Simulation summary

| Crystal | Symmetry | Functional | Computed band gap with SOC [eV] | Mass density [g/cc] | Formation energy ΔE_cp relative to the most competing phases [meV/atom] |
|---|---|---|---|---|---|
| Cd8Mg7CaTe8Se8 | P1, triclinic | HSEsol | 1.61 | 4.71 | 84 |